First-principles data

According to r²SCAN, from the optical spectrum, Li2HgAl in P4/mmm has a plasma frequency ω_p of the free electrons of 8.05 eV. According to r²SCAN, from the optical spectrum, Th2B in R-3m has a plasma frequency ω_p of the free electrons of 4.53 eV. According to r²SCAN, from the optical spectrum, Li2PtGe in F-43m has a plasma frequency ω_p of the free electrons of 7.49 eV. According to r²SCAN, from the optical spectrum, Sc2ZrS4 in P4/mmm has a plasma frequency ω_p of the free electrons of 4.93 eV. At the r²SCAN, from the optical spectrum level, ordered Mg2.5Hg0.5Ga1.5Al0.5 in R3m shows a plasma frequency ω_p of the free electrons of 8.54 eV. At the r²SCAN, from the optical spectrum level, Ag2CdZn in P4/mmm (wavelength: 633, thickness: 10) shows a plasma frequency ω_p of the free electrons of 8.87 eV. According to PBEsol, from the optical spectrum, LuRh7 in Fm-3m (wavelength: 633, thickness: 10) has a plasma frequency ω_p of the free electrons of 6.72 eV. At the r²SCAN, from the optical spectrum level, Pt5InP in P4/mmm (wavelength: 633, thickness: 10) shows a plasma frequency ω_p of the free electrons of 3.48 eV. At the PBEsol, from the optical spectrum level, CaPt2Ga2 in I4/mmm (wavelength: 633, thickness: 10) shows a plasma frequency ω_p of the free electrons of 6.10 eV. According to PBEsol, from the optical spectrum, NaCaAl4 in F-43m (wavelength: 633, thickness: 10) has a plasma frequency ω_p of the free electrons of 6.44 eV. At the PBE, from the optical spectrum level, ordered PtIn0.5Al0.5 in I4/mcm (wavelength: 633, thickness: 10) shows a plasma frequency ω_p of the free electrons of 6.33 eV. According to r²SCAN, from the optical spectrum, Li2Pd2Bi in R-3m has a plasma frequency ω_p of the free electrons of 5.43 eV.